Sc2PbS4 [Pnma, no. 62] by HSE06 hybrid DFT -> computed E_gap 2.52 eV
Si7C3Ge4 [R3m], -1% biaxial strain in the (0001) plane by DFT (PBE) -> N(E) within ~0.4 eV of EF 0.150 states/eV per atom, ⟨σ∥⟩ (tension positive) -1.244 GPa
IrPtAgAl [P4mm, no. 99] by SCAN (remark: doubtful: it includes the strain energy of another functional's geometry) -> enthalpy of formation -0.25 eV per atom
KLaTi2O6 [Amm2, no. 38], +0.5% biaxial strain in the (001) plane by PW91 -> atomic volume 12.3 Å3/atom
MnFe2Co [C2/m, no. 12], -3.6% uniaxial strain along [100] by DFT (PBEsol) -> magnetic moment 2.06 μ_B/atom
Re2Si [I4/mmm] by PET-OMAD-S (machine-learned potential) -> single-crystal elastic constant C44 167.6 GPa, Poisson's ratio νH in the Hill approximation 0.302, longitudinal wave speed cL in a polycrystal 5.410 km s⁻¹, polycrystalline shear wave velocity 2.880 km s⁻¹, Debye temperature from elastic constants 403.1 K
SnSi5 [Amm2, no. 38], on the lattice of GeSi5 by HSE06 hybrid DFT -> computed E_gap 0.00 eV
Ba3TaZr2O9 [P4/mmm, no. 123] by DFT (PBE) (remark: doubtful) -> N(E) within ~0.4 eV of EF 0.155 states/eV per atom
IrCoSi4 [R-3m, no. 166], at 1.5 GPa by LAK -> N(E) within ~0.2 eV of EF 0.284 states/eV per atom
ordered Ga0.5Al0.5Sb [Pmn21, no. 31] by SevenNet-l3i5 (machine-learned potential) -> shear modulus (VRH average) 17.01 GPa, Young's modulus (Voigt–Reuss–Hill average) 44.02 GPa, Poisson's ratio νH in the Hill approximation 0.294, empirically predicted hardness HV 2.568 GPa, longitudinal wave speed cL in a polycrystal 3.513 km s⁻¹, polycrystalline shear wave velocity 1.898 km s⁻¹; vs experiment: Ga0.5Al0.5Sb (alloy, F-43m): Knoop hardness 335 kgf/mm² (polycrystal)
Ag2SnF6 [P-31m, no. 162] by SevenNet-0 (machine-learned potential) -> enthalpy of formation -1.84 eV per atom
Pd [Im-3m] by DFT (PBEsol) -> mass density 12.00 g/cm³, average nearest-neighbor distance 2.674 angstrom, unit cell dimension a 3.088 angstrom, shortest Pd–X distance (X any atom) 2.674 angstrom; vs experiment: Pd (cubic, Fm-3m): density 12.02 g/cm³ (293 K)
TiNbCN [P4/mmm, no. 123] by DFT (PBE) -> N(E) within ~0.2 eV of EF 0.374 states/eV per atom, mean magnitude of the group velocity on the Fermi surface 7.396 10⁵ m/s
BaCaOSe [P4/mmm, no. 123], at 4.5 GPa by DFT-LDA -> electron band mass 0.36 m_e
BiSb3SeTe5 [Cm], -4.5% biaxial strain in the (100) plane by PBE+D3(BJ) -> atomic volume 29.7 Å3/atom
ScCdInO4 [R3m, no. 160], at 2.5 GPa by DFT (PBEsol) (remark: without LO-TO splitting) -> maximum zone-center phonon frequency (no LO-TO splitting) 591 cm-1
Fe2YSi2 [I4/mmm, no. 139] by rev-vdW-DF2 -> atomic volume 14.8 Å3/atom
SrAl6HfO12 [C2, no. 5], +0.75% biaxial strain in the (001) plane by DFT (PBE) -> electron band mass 0.62 m_e
WMoS3Se [P3m1], +2% biaxial strain in the (0001) plane by PET-MAD-S 1.6+D3(BJ) (machine-learned potential) -> atomic volume 19.2 Å3/atom
ordered CuGa0.5Al0.5O2 [P-3m1, no. 164] by DFT (PBEsol) -> atomic volume 10.6 Å3/atom
ZrN [P63/mmc] by DFT (PBEsol) -> N(E) within ~0.2 eV of EF 0.274 states/eV per atom
PdFe2 [Fmmm, no. 69] by DFT (PBE) (remark: doubtful) -> unit cell dimension a 3.731 angstrom, lattice parameter c 11.37 angstrom
ordered Ga0.75Al0.25P0.75As0.25 [Cm, no. 8] by DFT (PBE) -> atomic volume 21.5 Å3/atom
cadmium chloride [Pnnm, no. 58], on the lattice of CaCl2 by PET-OMAD-S (machine-learned potential) -> shear modulus (VRH average) 7.39 GPa, Young's modulus (Voigt–Reuss–Hill average) 19.22 GPa, Poisson's ratio νH in the Hill approximation 0.301, longitudinal wave speed cL in a polycrystal 2.660 km s⁻¹, polycrystalline shear wave velocity 1.419 km s⁻¹, Debye temperature from elastic constants 156.1 K